Calculated properties

compound	symmetry	case	method	remark	result
Ta2TiCo9	P-3m1	+3% biaxial strain in the (0001) plane, other dimensions held	r²SCAN	-	frequency of the lowest Γ-point optical mode (negative values denote imaginary frequencies) 97.21 cm⁻¹
tetragonal AsK2PSr2	P-4m2, No. 115	-	GGA-PBEsol	-	volume per atom 33.9 Å3/atom
tetragonal CaCrO4	I4_1/amd, No. 141	-	PET-OMAD-S (machine-learned potential)	-	G_Hill 31.31 GPa; Young's modulus E in the Hill approximation 82.46 GPa; elastic tensor component C11 138.1 GPa; elastic tensor component C12 23.93 GPa; elastic tensor component C13 45.46 GPa; elastic tensor component C33 181.6 GPa
orthorhombic CdS2SeZn2	C222, No. 21	-	HISS	-	theoretical smallest valence-to-conduction band gap at the same k-point 2.396 eV
trigonal Br6TiV	P-31m, No. 162	-	revTPSS	doubtful: it includes the strain energy of another functional's geometry	ΔEf -1.21 eV per atom
rhombohedral C4Ru3W	R3m, No. 160	-	r²SCAN+D3(BJ)	-	ΔEf 0.46 eV per atom
Ba2BiTaO6	C2/m	-1% uniaxial strain along [001]	r²SCAN	without LO-TO splitting	highest Γ-point phonon frequency 779 cm⁻¹
trigonal Al3As2InN2	P3m1, No. 156	under +3.6% shear between [1-100] and [11-20]	HSE12s	-	density of states within about 0.2 eV of the Fermi energy 0.034 states/eV per atom; strain energy per atom 2.733 meV per atom; shearing stress 1.387 GPa